Calculated properties

Crystal, System, Method, Remark, Shortest Sb-Si distance from the solute [angstrom], Shortest Sb-W distance from the solute [angstrom], Shortest Sb-Ta distance from the solute [angstrom], Sb solute charge from Bader analysis [e], Atomic volume of the Sb solute (Voronoi) [Å3]
Sb substituting for Si at the coincidence interface of tetragonal WSi2(110) with Ta-terminated WC-type TaN(0001), "energetically preferred site, 0.71 nm² of interface per solute atom, 4:9 surface cells matched at 0.2°, mismatch strain of 3.1% and 2.3% taken up by TaN", DFT (r2SCAN), "an idealized interface, with no sites tried inside the TaN", 2.64, 2.69, 2.73, -0.28, 15.8